Computed values

Task: estimate the r²SCAN result for monoclinic Ga₃Ni₂Y₂ (space group #12).
Answer: d_min(Ni–first shell) 2.441 angstrom and maximum first-shell bond length around nickel 2.991 angstrom

Q: What does r²SCAN give for HfNi3Si4 (space group Pm)?
A: The d_min(Ni–first shell) is 2.261 angstrom and the maximum first-shell bond length around nickel is 2.553 angstrom.

Task: estimate the PBEsol result for monoclinic NiPtCo₆ (space group #12).
Answer: d_min(Ni–first shell) 2.432 angstrom and maximum first-shell bond length around nickel 2.499 angstrom

Task: estimate the PBEsol result for monoclinic CuNi₃Co₄ (space group #10).
Answer: d_min(Ni–first shell) 2.424 angstrom and maximum first-shell bond length around nickel 2.493 angstrom

Q: What does r²SCAN give for monoclinic AlNiLa (space group #12)?
A: The d_min(Ni–first shell) is 2.469 angstrom and the maximum first-shell bond length around nickel is 2.804 angstrom.

Q: What does r²SCAN give for NiVO4 (space group P2/c)?
A: The d_min(Ni–first shell) is 1.912 angstrom and the maximum first-shell bond length around nickel is 1.950 angstrom.